First-principles data

Na₄In₂H (space group No. 65) by r2SCAN+rVV10 => volume 23.5 Å³/atom
Cs₂CuScBr₆ (space group No. 225) by r²SCAN => net moment 0.00 μB/atom
NaAgTe₆ (space group No. 221) by a learned potential, harmonic, on a structure that the potential relaxed and DFT didn't => lowest optical phonon at Γ (negative if imaginary) by a learned potential 39 cm⁻¹, highest phonon at Γ without the LO shift by a learned potential 199 cm⁻¹, lowest phonon among the waves that double the cell (negative if imaginary) by a learned potential 18 cm⁻¹, most imaginary phonon (negative, or 0 if there is none) by a learned potential -47 cm⁻¹, top of the phonon spectrum by a learned potential 200 cm⁻¹
D022 NbPd₃ by r2SCAN+rVV10, from the Fermi surface => mean plasma frequency 4.56 eV
NbICl4 (space group I4) by r2SCAN+rVV10 => net moment 0.00 μB/atom
NbNBr₂ (space group No. 44) by r2SCAN+rVV10 => volume 24.1 Å³/atom
SrBr₂O₄ (space group No. 70) by r²SCAN => net moment 0.00 μB/atom
Na₄WO₅ (space group No. 2) by r2SCAN+U => energy of formation -2.16 eV/atom
LaPdH3 (space group Pm-3m) by phonons alone in r2SCAN, at 300 K => mean free path of electrons at 300 K in r2SCAN 6.5 nm
diplatinum silicide (space group No. 139) by linear response in PBEsol => electron-phonon coupling λ 0.26
HfSb2S5 (space group C2/m) by r2SCAN+rVV10 => density 5.11 g/cm³, energy above competing phases 12 meV/atom, cohesive energy 4.32 eV/atom
Th3C2As (space group Fddd) by r²SCAN => net moment 0.00 μB/atom
η-Ta₂N₃ (space group No. 62) by r²SCAN => energy of formation -1.24 eV/atom
Li₂Cd₂AsI₃ (space group No. 115) by r2SCAN+rVV10 => net moment 0.00 μB/atom
La₂Hg₂Cd₁₂Zn₃ (space group No. 166) by PBEsol, Reuss's bound at 300 K => Reuss bulk modulus at 300 K by PBEsol 63.8 GPa
NaLiBa2Bi2 (space group P-6m2) by r2SCAN+rVV10 => calculated least direct gap 0.90 eV